First-principles data

Calculations on the (010) face of Ir$_5$Ru [#12] (8.1 Å slab) with DFT (LDA) (remark: doubtful) yield a density of states within about 0.2 eV of the Fermi level of 1.158 states/eV per atom.
Calculations on the (110) face of BN [#216] (7.7 Å slab) with DFT-PBE yield an ionization energy of 6.57 eV.
Calculations on the (010) face of ordered GeS$_{0.5}$Te$_{0.5}$ [#8] (8.0 Å slab) with DFT-PBEsol yield an ionization energy of 4.84 eV.
Calculations on the (010) face of ordered Mg$_{0.5}$Zn$_{0.5}$O [#26] (5.6 Å slab) with DFT-PBEsol yield a mean distance to the nearest neighbour of 1.892 Å, a distance between the film's outermost nuclei of 3.761 Å and a shortest distance between two atoms of 1.886 Å.
Calculations on the (11-20) surface of Zn2SSe [R3m] (3.9 Å film) with DFT (LDA) yield an ionization energy of 6.14 eV.
Calculations on ordered Zr$_{0.5}$Ti$_{0.5}$Si [#31] with PET-OMAD-S (machine-learned potential) yield a volume of 15.9 Å³ per atom.
With DFT-PBEsol, we obtain for C substituting for N in ZrN [Cmcm] (under -1.5% of biaxial strain in the (11-20) plane, 25% C) a density of states within about 0.4 eV of the Fermi level of 0.261 states/eV per atom.
With HSE06@PBE, we obtain for the (111) surface of antifluorite Rb2Se [Fm-3m] (18.4 Å film) a calculated smallest direct gap of 2.781 eV.